Computed values

| Compound | Symmetry | Case | Functional | Remark | Defect formation enthalpy ΔH_f [eV] |
|---|---|---|---|---|---|
| Sr3LaFe4O12 | #229 | N_i (q = 0) defect, 40-atom supercell, referenced to the pure elements | BEEF-vdW | doubtful: it includes the strain energy of another functional's geometry | 6.05 |
| Fe3Co2Pt3Ni4 | #6 | Vac_Ni (q = 0) defect (next to 3 Co, 4 Fe, 3 Ni and 2 Pt), 24-atom supercell, referenced to the pure elements | HSE | doubtful: it includes the strain energy of another functional's geometry | 1.98 |
| Cd2Hg3Te5 | #8 | Cd_Hg (q = 0) defect (site 2 of 2), 30-atom supercell, referenced to the pure elements | GGA-PBEsol | - | -0.47 |
| Ti4RhCo | #123 | Rh_Co (q = 0) defect, 24-atom supercell, referenced to the pure elements | GGA-PBEsol | - | -0.92 |
| LuBiO4 | #15 | He_i (q = 0) defect, 24-atom supercell, referenced to the pure elements | SCAN+rVV10 | doubtful: it includes the strain energy of another functional's geometry | 0.81 |
| YGaGe | #156 | Ga_Ge (q = 0) defect, 24-atom supercell, referenced to the pure elements | DFT-LDA | doubtful: it includes the strain energy of another functional's geometry | -0.07 |
| YAlN2 | #115 | Vac_Y (q = 0) defect, 32-atom supercell, referenced to the pure elements | MACE-MPA-0 (machine-learned potential) | - | 6.20 |
| Ba4BiTeO | #63 | Vac_Ba (q = 0) defect (13-fold site), 28-atom supercell, referenced to the pure elements | GGA-PBEsol | doubtful: it relaxed to a cell whose proportions differ from the given one's by over 8% | 0.84 |
| MnCo2Al3 | P4/mmm | neutral Al-on-Mn antisite, 24-atom cell, from the pure elements | GGA-PBEsol | - | 0.79 |
| InAlB2N4 | #25 | Vac_B (q = 0) defect, 32-atom supercell, referenced to the pure elements | r²SCAN | - | 4.83 |
| IrPdGe2 | #31 | Ge_Pd (q = 0) defect, 32-atom supercell, referenced to the pure elements | GGA-PBEsol | - | 2.34 |
| TiMoAl4 | #119 | Vac_Al (q = 0) defect (next to 8 Al and 4 Ti), 48-atom supercell, referenced to the pure elements | r²SCAN | - | 1.84 |
| La2Ir3ZnGe4 | #21 | Vac_Ge (q = 0) defect (site 1 of 3), 30-atom supercell, referenced to the pure elements | vdW-DF-C09 | doubtful: it includes the strain energy of another functional's geometry | 1.66 |
| La8AsP3Te4 | #166 | P_i (q = 0) defect, 32-atom supercell, referenced to the pure elements | GGA-PBEsol | - | 1.34 |
| Ga3Al3N4P2 | #156 | Ga_P (q = 0) defect (site 1 of 2), 36-atom supercell, referenced to the pure elements | r2SCAN+D3(BJ)-ATM | - | 1.90 |
| NiAu4Cu3 | Pmmm | neutral Ni vacancy, 32-atom cell, from the pure elements | GGA-PBEsol | - | 0.33 |
| LaCo2B2 | #139 | Vac_Co (q = 0) defect, 25-atom supercell, referenced to the pure elements | GGA-PBEsol | - | 3.41 |
| Ba3Zr2TiO9 | P-3m1 | neutral O vacancy (next to 2 Zr), 30-atom cell, from the pure elements | r²SCAN | - | 6.76 |
| InAlPSb | #156 | Al_i (q = 0) defect, 36-atom supercell, referenced to the pure elements | DFT-LDA | doubtful: it includes the strain energy of another functional's geometry | 1.31 |
| SrRhAs | #194 | Vac_As (q = 0) defect, 24-atom supercell, referenced to the pure elements | r²SCAN | - | 3.29 |
| PdNi3Ga3Al | #146 | Ni_Al (q = 0) defect, 32-atom supercell, referenced to the pure elements | PET-OMat-S (machine-learned potential) | - | 1.77 |
| CaAu6Zn6 | #12 | Vac_Au (q = 0) defect (site 1 of 3), 26-atom supercell, referenced to the pure elements | DFT-LDA | doubtful: it includes the strain energy of another functional's geometry | 2.06 |
| La2GeMoO8 | #82 | Vac_Mo (q = 0) defect, 48-atom supercell, referenced to the pure elements | HSE | doubtful: it includes the strain energy of another functional's geometry | 17.93 |
| ZrTa3C4 | #166 | Vac_Zr (q = 0) defect, 32-atom supercell, referenced to the pure elements | GGA-PBEsol | - | 6.36 |
| HfTa2Si2 | #127 | Vac_Si (q = 0) defect, 40-atom supercell, referenced to the pure elements | PET-MAD-S 1.6 (machine-learned potential) | - | 2.39 |
| Hf2TaSe6 | - | Hf_Ta (q = 0) defect in a sheet, 36-atom supercell, referenced to the pure elements | GGA-PBEsol | - | -1.64 |
| Ga8P5Sb3 | #146 | P_Sb (q = 0) defect, 32-atom supercell, referenced to the pure elements | HSE | doubtful: it includes the strain energy of another functional's geometry | -0.58 |
| MgCu6Si2 | #123 | Vac_Si (q = 0) defect, 36-atom supercell, referenced to the pure elements | MACE-MPA-0 (machine-learned potential) | - | 0.95 |
| PdAuAg6 | #187 | Au_Ag (q = 0) defect (site 1 of 2), 24-atom supercell, referenced to the pure elements | MACE-MPA-0 (machine-learned potential) | - | -0.10 |
| Al2PSb | #160 | Al_Sb (q = 0) defect (site 1 of 2), 72-atom supercell, referenced to the pure elements | PET-OMat-S (machine-learned potential) | - | 1.93 |
| MnCu14Zn | #38 | Vac_Cu (q = 0) defect (site 2 of 7), 48-atom supercell, referenced to the pure elements | MACE-MPA-0 (machine-learned potential) | - | 1.10 |
| Cd3Zn2Se4Te | #8 | Se_Cd (q = 0) defect (site 2 of 3), 30-atom supercell, referenced to the pure elements | r²SCAN | - | 3.00 |